DFT results

We ran LAK on r²SCAN geometries on an In atom (bonded to 5 O; to 6 O without the defect; 2.50 Å from the defect) at an O vacancy (charge 0; the missing O was bonded to 2 In, 1 Ga and 1 Zn; nearest metals Ga at 1.4 Å, Zn at 1.6 Å, In at 2.5 Å, In at 2.9 Å and Ga at 3.1 Å) in low-density a-InGaZnO₄ (ρ = 5.53 g/cm³) (remark: such values missed their lab check, which had only other elements; a learned potential made the glass) and found that its indium-115 quadrupolar coupling C_Q is 151 MHz.